According to PBEsol, a (10-10)-oriented HfAgZn surface (space group P-62m, hexagonal) (slab thickness = 20.1 Å) has an average nearest-neighbour interatomic distance of 2.748 angstrom, a z_max − z_min of the slab's atomic positions of 18.69 angstrom and a minimum distance between any two atoms of 2.639 angstrom. According to PBEsol+DMFT, a thin film exposing the (110) face of Pt₃Cu (~10 Å slab cut parallel to {100} of the cubic parent structure, with Ni occupying the outermost Pt sites) has a largest paramagnetic-state d-shell local moment at long times of 0.932 μ_B and a maximum instantaneous local moment of a d shell of 1.049 μ_B. According to r2SCAN+D4, the (100) surface of Cd2SeTe (space group P4/nmm) (4.2 Å film) (remark: doubtful: it includes the strain energy of another functional's geometry) has a surface energy γ of 0.4 J/m^2. At the HSE06 level, a thin film exposing the (10-10) face of Ba₂YS₃ (around 14 Å in thickness, indices relative to the ordered structure's axes) shows a workfunction of 2.4 eV. According to r²SCAN, Ti₆HfIn (space group Amm2, orthorhombic) has an average DOS within approximately ±0.4 eV of the Fermi level of 1.077 states/eV per atom and an excess enthalpy over a mechanical mixture of P63/mmc Ti₃In and P63/mmc Ti₃Hf of 51.02 meV/atom. According to vdW-DF3-opt2, a neutral N interstitial in Ca2Pt3Zn (space group R-3m) (24-atom cell, from the pure elements) (remark: doubtful: it includes the strain energy of another functional's geometry) has a defect formation energy of 1.6 eV. At the HSE06 level, TiTaMo₄ (space group Cmmm, orthorhombic) shows an average DOS within approximately ±0.2 eV of the Fermi level of 0.474 states/eV per atom. According to optB88-vdW, SrMgZnGa₂ (space group I-4m2, tetragonal) (remark: doubtful: it includes the strain energy of another functional's geometry) has a ΔEf of -0.4 eV atom⁻¹.